Computed values

formula & system & method & remark & O K-edge NEXAFS onset shift referenced to the same atom without the defect [eV] & O K-edge XAS spectral centroid relative to that of the same atom in the absence of the defect [eV] \\
\hline
amorphous InGaZnO4 & O atom (neighbours Ga at 1.83 Å (which has 4 O), Ga at 1.92 Å (4 O), In at 2.28 Å (4 O); 2.8 Å from the defect) at an O vacancy (charge 0; the missing O was bonded to 2 In and 2 Ga; nearest metals In at 1.6 Å, Ga at 2.0 Å, Ga at 2.4 Å, In at 2.6 Å and Zn at 2.9 Å) & r2SCAN with half a core hole & such values missed their lab check; a learned potential made the glass & -1.11 & -0.40 \\
amorphous In$_2$O$_3$ & O atom (neighbours In at 2.03 Å (which has 5 O), In at 2.19 Å (6 O), In at 2.21 Å (6 O), In at 2.22 Å (5 O); 2.58 Å from the defect) at an O vacancy (charge +2; the missing O was bonded to 4 In; nearest metals In at 1.9 Å, In at 2.3 Å, In at 2.6 Å, In at 2.8 Å and In at 3.0 Å) & LAK with a full core hole on r2SCAN geometries & such values missed their lab check; a learned potential made the glass & -0.20 & -0.38 \\
amorphous InGaO_x (In/Ga = 1/1) & O atom (of a hydroxyl; neighbours Ga at 1.86 Å (which has 4 O), In at 2.14 Å (5 O); H at 1.038 Å; 1.04 Å from the defect) at interstitial H (charge +1; as a hydroxyl; nearest metals Ga at 2.4 Å, In at 2.7 Å, Ga at 2.8 Å, In at 2.9 Å and In at 3.1 Å) & r2SCAN with a full core hole & such values missed their lab check; a learned potential made the glass; includes a lasting rearrangement of the glass & 1.50 & 1.36 \\
amorphous In-Ga-Zn oxide (In:Ga:Zn = 5:1:6) & O atom (neighbours Zn at 1.96 Å (which has 4 O), Zn at 1.99 Å (4 O), In at 2.05 Å (5 O); 3.53 Å from the defect) at an O vacancy (charge 0; the missing O was bonded to 2 In and 1 Ga; nearest metals Ga at 1.5 Å, In at 1.8 Å, Zn at 3.2 Å, In at 3.3 Å and Zn at 3.4 Å) & LAK with a full core hole on r2SCAN geometries & such values missed their lab check; a learned potential made the glass; includes a lasting rearrangement of the glass & 0.59 & 0.03 \\
amorphous InZnO_x (In/Zn = 1/3) & O atom (neighbours Zn at 2.00 Å (which has 5 O), In at 2.03 Å (5 O), In at 2.05 Å (4 O); 2.31 Å from the defect) at an O vacancy (charge +2; the missing O was bonded to 2 In and 2 Zn; nearest metals In at 2.1 Å, Zn at 2.6 Å, Zn at 2.6 Å, In at 2.7 Å and Zn at 3.2 Å) & r2SCAN with half a core hole & such values missed their lab check; a learned potential made the glass; includes a lasting rearrangement of the glass & -1.07 & 0.03 \\